Co₂TlP₂ (001) surface in I4/mmm, No. 139 / RPBE / DFT-RPBE adsorption energy E_ads of C: 4.76 eV
Pd₆Si₂P (112̄1) surface in P6̄2m, No. 189 / RPBE / DFT-RPBE adsorption energy E_ads of C: 3.33 eV / *CH₃ adsorption energy ΔE from RPBE: 0.63 eV / E_ads(C) − E_ads(CH₃) (RPBE): 2.70 eV